Task: estimate the r2SCAN meta-GGA result for N3NbTh [Cmcm].
Answer: magnitude of the Nb quadrupole coupling constant 102 MHz and position of the highest-frequency peak in the niobium NQR spectrum 16.9 MHz

Task: estimate the r2SCAN meta-GGA result for AuCa6Pt2 [Immm].
Answer: elastic constant C44 9.2 GPa, elastic constant C55 35.1 GPa and elastic constant C66 8.8 GPa

Q: What does r²SCAN+rVV10 give for ThBr3Cl [C2/m]?
A: The magnitude of the Cl quadrupole coupling constant is 4.47 MHz and the position of the highest-frequency peak in the chlorine NQR spectrum is 2.24 MHz.

Task: estimate the r2SCAN meta-GGA result for Au3La2Zn [Fmmm].
Answer: real part of the dielectric constant at a wavelength of 633 nm -11 and imaginary part of the dielectric function at 633 nm 8.8

Q: What does r2SCAN meta-GGA give for AuPd8Sn6 [R-3]?
A: The avg. Bader vol. (Pd) is 18.8 Å³, the avg. Bader vol. (Au) is 20.9 Å³ and the avg. Bader vol. (Sn) is 19.8 Å³.

Task: estimate the r²SCAN+rVV10 result for GaInS5Sn2 [Cmc21].
Answer: formation enthalpy -0.66 eV per atom

Q: What does r²SCAN+rVV10 give for ScTe5 [Cmcm]?
A: The bulk modulus K is 24 GPa.

Task: estimate the r²SCAN+rVV10 result for BiF8Sb [P21/m].
Answer: V/N 14.3 Å³ per atom